First-principles data

Si on Hf's site near the interface of HfO2/SiO2 on Si(001) (1.9 Å into amorphous HfO$_2$ from interface 3 (the second SiO$_2$/HfO$_2$ interface), site bonded to 6 O) was studied in r2SCAN (remark: one site in one model; shallow levels aren't counted), where its stable charge state throughout the Si band gap equals 0.00 e. Within HISS, an O vacancy near the interface of a nitrogen-treated SiO$_2$ layer on Si(001) (a-SiO$_2$ side, 5.4 Å from interface 1, site with 2 Si nearest neighbors) (remark: one site in one model; shallow levels aren't counted) is found to have a stable charge state throughout the Si band gap of 0.00 e.